DFT results

crystal  case  theory  isotropic ¹³C hyperfine coupling a [MHz]  axial ¹³C hyperfine coupling b (A∥ = a + 2b) [MHz]  net spin on the atom (in its Voronoi cell) [electrons]
4H-silicon carbide  P-Mg pair (PSi–MgSi), 4H polytype, charge +1, spin 1, on the quasi-cubic site of Si and the quasi-cubic site of Si, about C1 symmetry, nucleus: C with 4 Si at 1.88 to 1.90 Å, 2.88 Å from the atom with the most spin  PBEsol on HSE06 geometries  4.05  4.05  0.078